Computed values

1. CsBeBr$_{3}$ [Cmc2$_{1}$]: HSE06 formation energy -1.6 eV/atom
2. Tb$_{2}$Mn$_{3}$CoSi$_{4}$ [C222]: GGA-PBEsol formation energy -0.7 eV/atom
3. IrAg$_{2}$In$_{3}$ [P2/m]: SCAN+rVV10 formation energy 0.1 eV/atom
4. Cu$_{2}$ZnSiSe$_{2}$Te$_{2}$ [Fmm2]: GGA-PBEsol formation energy -0.2 eV/atom
5. Na2Li2SrP2 [R-3m]: r²SCAN formation energy -0.8 eV/atom
6. CaAuSi$_{2}$ [P6$_{3}$/mmc]: r²SCAN formation energy -0.3 eV/atom
7. BaLaAg2Zn2 [P-3m1]: r2SCAN+SOC formation energy -0.3 eV/atom
8. Ta$_{2}$Nb$_{2}$GeSi [P4mm]: vdW-DF3-opt1 (remark: doubtful: it includes the strain energy of another functional's geometry) formation energy -0.4 eV/atom
9. Mg$_{3}$Cd$_{2}$HgTe$_{6}$ [P3m1]: GGA-PBEsol formation energy -0.6 eV/atom
10. Au$_{2}$Cu$_{3}$ [I4/mmm]: GGA-PBEsol formation energy 0.0 eV/atom
11. TaNb$_{2}$W$_{2}$Mo [Amm2]: PET-OMAD-S (machine-learned potential) formation energy -0.1 eV/atom
12. Ca$_{2}$PdAl$_{3}$ [R$\bar{3}$m]: r2SCAN+SOC formation energy -0.6 eV/atom
13. HfZrRh4 [F-43m]: WC formation energy -0.6 eV/atom
14. LaIrGe [I4$_{1}$md]: PET-OMat-S (machine-learned potential) formation energy -0.8 eV/atom
15. InScB$_{2}$Sb$_{4}$ [I$\bar{4}$2m]: r²SCAN formation energy 0.2 eV/atom
16. In4P3Sb [Pmm2]: PET-MAD-S 1.6 (machine-learned potential) formation energy -0.3 eV/atom
17. BeHg$_{3}$S$_{4}$ [I$\bar{4}$2m]: revTPSS (remark: doubtful: it includes the strain energy of another functional's geometry) formation energy -0.3 eV/atom
18. SrInSn [P6$_{3}$mc]: r²SCAN formation energy -0.5 eV/atom
19. Zr$_{3}$SSe$_{5}$ [P31m]: rev-vdW-DF2 formation energy -1.5 eV/atom
20. CaLaZnCu [P3m1]: PET-OMat-S (machine-learned potential) formation energy -0.1 eV/atom
21. MoCu [Pmma]: r²SCAN formation energy 0.3 eV/atom
22. W$_{2}$Mo$_{2}$S$_{7}$Se [P3m1]: HSE06+D3(BJ) formation energy -1.0 eV/atom
23. Cu$_{2}$Al$_{2}$S$_{2}$TeSe [P1]: r²SCAN formation energy -0.8 eV/atom
24. PbC$_{2}$N$_{2}$S$_{2}$ [C2/c]: r²SCAN formation energy 0.0 eV/atom; vs observed: formation enthalpy 27.5 kcal/mol (298 K)